Calculated properties

Formula & Symmetry & Functional & Result \\
\hline
Y6NbO12 & R-3 & MS-PBEl & electronic DOS in a window of about ±0.4 eV centered on the Fermi energy 0.601 states/eV per atom \\
MgTi5Al2 & Cmmm & DFT-LDA & electronic DOS in a window of about ±0.4 eV centered on the Fermi energy 1.028 states/eV per atom; mixing energy relative to Ti3Al and Mg3Al in the I4/mmm structure 56.14 meV per atom \\
Mg2Ni3W & No. 123 & DFT (PBEsol) & electronic DOS in a window of about ±0.4 eV centered on the Fermi energy 0.567 states/eV per atom; ω_max(Γ) of the simulation cell 390.9 cm⁻¹ \\
Ni2Co2AgNb & No. 44 & DFT (PBEsol) & electronic DOS in a window of about ±0.4 eV centered on the Fermi energy 1.013 states/eV per atom; spin polarization near the Fermi level -28.08 %; Voigt–Reuss–Hill shear modulus 107.2 GPa; Young's modulus E in the Hill approximation 277.0 GPa; ω_max(Γ) of the simulation cell 400.7 cm⁻¹; largest local spin magnetic moment μ_spin 0.665 Bohr magnetons \\